First-principles data

crystal	symmetry	system	functional	remark	defect formation enthalpy ΔHf [eV]
Li2HgHF6	C2/m	neutral Li vacancy, 30-atom cell, from the pure elements	DFT-r2SCAN	doubtful	6.49
Rb2Cd2OSe2	C2/m	point defect V_Rb^0, 28-atom cell, from the pure elements	DFT-PBEsol	-	3.24
TaPd	P4/mmm	point defect V_Pd^0, 32-atom cell, Ta-rich	PET-OMat-S (machine-learned potential)	-	2.22
Sr2IrAuIn4	Amm2	neutral Ir vacancy, 32-atom cell, from the pure elements	PET-OMat-S (machine-learned potential)	-	0.82
Mo4Cr3	P6/mmm	point defect V_Mo^0 (15-fold site), 28-atom cell, Cr-rich	DFT-r2SCAN	-	4.23
BeGePAs	I2_12_12_1	point defect V_P^0, 64-atom cell, from the pure elements	DFT-r2SCAN	-	2.81
In7NP3As3	Imm2	point defect V_In^0 (site 6 of 7), 28-atom cell, from the pure elements	DFT-HSE06	doubtful: it includes the strain energy of another functional's geometry	4.25
CoCuSn2	P-6m2	neutral Sn vacancy (next to 6 Co), 32-atom cell, from the pure elements	r²SCAN+rVV10	-	3.45
TiNbCo4	C2/m	point defect N_i^0, 36-atom cell, from the pure elements	SevenNet-l3i5 (machine-learned potential)	-	-0.47
MgLa2CBi	P4/mmm	neutral Mg vacancy, 40-atom cell, from the pure elements	MACE-MPA-0 (machine-learned potential)	-	1.07
CaLa9Y2	P4/mmm	point defect V_La^0 (site 1 of 4), 24-atom cell, from the pure elements	DFT-PBEsol	-	1.30
Ca3LaSn12	P4/mmm	point defect Sn_Ca^0 (site 2 of 2), 32-atom cell, from the pure elements	AM05	doubtful: it includes the strain energy of another functional's geometry	1.99